DFT results

formula	system	functional	remark	distance from the Rh atom to its nearest neighbour, F (charge -4) [Å]	displacement of the Rh atom from the lattice site (charge -4) [Å]
rhombohedral AlF$_3$	rhodium atom occupying an aluminum lattice site	DD-RSH-CAM	this charge state isn't settled	2.01	0.37